Crystal; Symmetry; Case; Functional; Distance between the V-V neighbours that the load stretches most (at 6.9% tensile strain) [Å]; Distance between the V-V neighbours that the load stretches most (at 7.5% tensile strain) [Å]; Distance between the V-V neighbours that the load stretches most (at 10% tensile strain) [Å]; Distance between the V-V neighbours that the load stretches most (at 12.5% tensile strain) [Å]; Distance between the V-V neighbours that the load stretches most (at 15% tensile strain) [Å]; Distance between the V-V neighbours that the load stretches most (at 17.5% tensile strain) [Å]
V; Im-3m; in tension along [111], other stresses relaxed; r2SCAN; 2.761; 2.777; 2.841; 2.906; 2.970; 3.035